First-principles data

Task: estimate the HSE06 hybrid DFT result for Ca2AuAs (space group Fm-3m).
Answer: calculated energy band gap 0.41 eV

Task: estimate the r2SCAN meta-GGA result for Al1 Ta1 (space group P6_3/mmc).
Answer: cell volume per atom 17.0 Å³ per atom

Q: What does HSE06 hybrid DFT give for Ge1 N2 O1 Si1 (space group P1) (+1.5% biaxial strain in the (001) plane)?
A: The calculated energy band gap is 5.01 eV.

Q: What does AM05 give for O4 Si1 Zn2 (space group I-42m)?
A: The hole effective mass mh* harmonically averaged over directions is 1.701 m₀, the polycrystalline shear modulus in the Voigt-Reuss-Hill approximation is 37.84 GPa, the E_Hill is 101.4 GPa, the c11 is 157.4 GPa and the c12 is 93.97 GPa.

Task: estimate the DFT (PBEsol) result for Al1 Ge1 P1 (space group R3m).
Answer: calculated energy band gap 0.49 eV

Task: estimate the MACE-MPA-0 (machine-learned potential) result for LiZrSe2 (space group P-3m1) (-1.5% uniaxial strain along [0001]) (remark: without LO-TO splitting).
Answer: maximum zone-center phonon frequency (no LO-TO splitting) 318 cm⁻¹

Q: What does DFT (PBEsol) give for Cu2 Pd1 (space group Fd-3m)?
A: The average DOS within approximately ±0.2 eV of the Fermi level is 0.345 states/eV per atom.

Task: estimate the r2SCAN meta-GGA result for Hf2Sn2Te3S5 (space group P1) (remark: doubtful: it includes the strain energy of another functional's geometry).
Answer: ΔE_mix vs. C2/m HfSnS4 and C2/m HfSnTe4 5.566 meV atom⁻¹

Task: estimate the r2SCAN meta-GGA result for Hg2 Mg1 Mn1 Te4 (space group P-4m2) (remark: not the ground state).
Answer: cell volume per atom 34.1 Å³ per atom

Task: estimate the vdW-DF3-opt1 result for Mo1 Pd1 Ti4 (space group P4/mmm).
Answer: average DOS within approximately ±0.2 eV of the Fermi level 1.286 states/eV per atom

Q: What does PET-OMat-S (machine-learned potential) give for roquesite (CuInS2)?
A: The direction-averaged lattice contribution to the thermal conductivity at 300 K is 7.218 W m⁻¹ K⁻¹, the 300 K lattice thermal conductivity (LTC) transverse to the c axis is 7.188 W m⁻¹ K⁻¹, the c-axis κ_lat at 300 K is 7.277 W m⁻¹ K⁻¹ and the isotropic average of the lattice thermal conductivity tensor at 300 K in the absence of isotopic disorder is 7.241 W m⁻¹ K⁻¹.
In experiments on it, the thermal conductivity is 0.037 W/(cm K) (chalcopyrite).

Task: estimate the DFT-LDA result for As2 Ge2 S5 (space group P-3m1).
Answer: cell volume per atom 18.9 Å³ per atom

Task: estimate the DFT (PBEsol) result for Ga3 Os1 (space group P4_2/mnm) (+1.2% biaxial strain in the (001) plane) (remark: without LO-TO splitting).
Answer: maximum zone-center phonon frequency (no LO-TO splitting) 293 cm⁻¹

Task: estimate the r2SCAN meta-GGA result for Ga2 S2 Te1 (space group Cc) (-1.5% uniaxial strain along [100]).
Answer: lowest zone-center optical phonon frequency (negative if imaginary) 55.88 cm⁻¹

Task: estimate the r2SCAN meta-GGA result for SrPd2Pt2Ag (space group Imm2).
Answer: average DOS within approximately ±0.2 eV of the Fermi level 0.555 states/eV per atom

Task: estimate the HSE06 hybrid DFT result for B2 Cr1 Mn1 (space group Amm2).
Answer: cell volume per atom 8.7 Å³ per atom